We ran r2SCAN meta-GGA on V8Mn [I4/mmm] and found that its mean interband ε2 from 800 to 2500 nm is 30. We ran r2SCAN meta-GGA on HfPt6Zn [P4/mmm, tetragonal] and found that its absorption of a small sphere in water (400 to 700 nm) is 8.7 μm²/μm³ and its absorption of a small sphere in water (700 to 1350 nm) is 4.1 μm²/μm³. When Ti6Zn5Al [Cmmm, orthorhombic] is calculated with r2SCAN meta-GGA, the permittivity at 633 nm (ε1) is -1.1 and the permittivity at 633 nm (ε2) is 23. When FrPdF5 [Imma, orthorhombic] is calculated with r2SCAN meta-GGA, the electron mass (along a) is 0.52 m_e, the electron mass (along c) is 12 m_e and the electron mass (along b) is 28 m_e. We ran r2SCAN+U on GeMoO2 [P2/c] and found that its log moment slope with log volume is 0.67 and its hydrostatic bulk modulus is 93.7 GPa. We ran r2SCAN meta-GGA on Nb2Pt9Zn [P4/mmm] and found that its volume is 15.4 Å³/atom. When CaSnS3 [R-3, rhombohedral] is calculated with r2SCAN meta-GGA, the mean Bader basin volume (Ca) is 13.7 Å³, the mean Bader basin volume (Sn) is 14.9 Å³ and the mean Bader basin volume (S) is 30.5 Å³. We ran r2SCAN+U on Cu3As4O6F6 [I23, cubic] and found that its field gradient Vzz (F) is 12.1 ×10²¹ V/m² and its field gradient's asymmetry (F) is 0.04. When IrPtB [P21/m] is calculated with r2SCAN meta-GGA, the interband ε2 (0.5 eV) is 74, the interband ε2 (0.75 eV) is 71, the interband ε2 (1 eV) is 40, the interband ε2 (1.25 eV) is 31, the interband ε2 (1.5 eV) is 23 and the interband ε2 (2 eV) is 17. When V3O4F2 [P21, monoclinic] is calculated with r2SCAN+U, the energy above hull is 9 meV/atom and the density is 4.44 g/cm³. We ran r2SCAN meta-GGA on Ti8C3O3N [R-3m, rhombohedral] and found that its permittivity at 633 nm (ε1) is -4.2 and its permittivity at 633 nm (ε2) is 14. When Ti2PdAl8 [P4/mmm] is calculated with r2SCAN meta-GGA, the states at the Fermi level per eV per atom of its element (Ti 3d) is 1.46, the states at the Fermi level per eV per atom of its element (Pd 4d) is 0.13 and the states at the Fermi level per eV per atom of its element (Al 3p) is 0.22. When YFe2Si2 [I4/mmm] is calculated with r2SCAN meta-GGA, the unscreened plasma energy of free electrons is 3.94 eV, the least unscreened plasma energy over polarisations is 3.49 eV, the lowest plasmon is 16.87 eV, the sunlight absorbed by an opaque piece is 48 %, the daylight through a 10 nm film is 32 % and the width of hyperbolic range is 0.00 eV. We ran r2SCAN meta-GGA on FeNiAs [P4/nmm, tetragonal] and found that its interband ε2 (0.5 eV) is 44, its interband ε2 (0.75 eV) is 29, its interband ε2 (1 eV) is 18, its interband ε2 (1.25 eV) is 15, its interband ε2 (1.5 eV) is 17 and its interband ε2 (2 eV) is 21. We ran r2SCAN meta-GGA on B2 YbIn and found that its plasma frequency is 4.70 eV, its rms Fermi velocity is 5.56 ×10⁵ m/s and its resistivity times mean free path is 12.9 ×10⁻¹⁶ Ω m². We ran r2SCAN meta-GGA on NpFe [Fd-3m] and found that its states at the Fermi level is 0.77 per eV per atom. We ran r2SCAN meta-GGA on CoRu3As8 [P2/m] and found that its elastic constant (C44) is 77.9 GPa, its elastic constant (C55) is 145 GPa, its elastic constant (C66) is 142 GPa, its elastic constant (C15) is -5.4 GPa, its elastic constant (C25) is 0.2 GPa and its elastic constant (C35) is 5.9 GPa. When FrAcSe2 [R-3m, rhombohedral] is calculated with r2SCAN+SOC, the valence spin splitting is 0.00 meV, the valence spin splitting coefficient α is 0.00 eV Å, the conduction spin splitting is 0.00 meV and the conduction spin splitting coefficient α is 0.00 eV Å. We ran HSE06 hybrid DFT on NbWO5 [C2/c] and found that its calculated least direct gap is 1.06 eV. When K2Li2SrF7 [C2/m, monoclinic] is calculated with r2SCAN meta-GGA, the electrons per atom (filled shells, K 3p) is 6.0, the band centre from the valence band top (filled shells, K 3p) is -9.44 eV, the electrons per atom (filled shells, F 2p) is 5.7 and the band centre from the valence band top (filled shells, F 2p) is -1.14 eV. We ran r2SCAN meta-GGA on Mg4RhPtSn2 [P-6m2, hexagonal] and found that its resistivity times mean free path along worst axis is 205 ×10⁻¹⁶ Ω m². We ran r2SCAN meta-GGA on Rh4GeSi3 [Pm] and found that its mean Bader charge (Rh) is -0.69 e, its mean Bader charge (Ge) is 0.39 e and its mean Bader charge (Si) is 0.79 e. We ran r2SCAN meta-GGA on PdAs2O6 (palladium metaarsenate) [P-31m, trigonal] and found that its hole mass (in the ab plane) is 6.5 m_e and its hole mass (along c) is 3.4 m_e. We ran r2SCAN+U on Ba3FeSb2O9 [C2/m, monoclinic] and found that its states at Fermi level with spin-orbit coupling is 0.08 per eV per atom.